Computed values

Compound & Symmetry & Case & Functional & Result \\
\hline
Al₂Ca intermetallic & Fd-3m & site-exchange disorder, degree of long-range order η = 0.76, 1 for perfect order, 0 for a random alloy & GGA-PBEsol & minimum Ca–Ca nearest-neighbor distance 3.04 Å; d_min(Ca–Al) 2.83 Å; minimum Al–Al nearest-neighbor distance 2.53 Å \\
the first transition state in the aqueous cleavage of the Si-O bond of Si(OSiH3)3-OH (a cluster model of SiO2) by HF with H3O⁺ & - & 3 further explicit waters, etchant at 1 mol/L, its parts already together, associative path; at this point: Si-F forms and 2 H transfers & ωB97M-V/SMD//B3LYP-D4 & Wiberg bond index of the Si–O bond to the leaving group 0.71; charge of the central Si in Knizia's intrinsic atomic orbital scheme 1.90 e; IAO partial charge of the leaving oxygen atom -0.87 e; Wiberg index of the developing Si···F bond 0.21 \\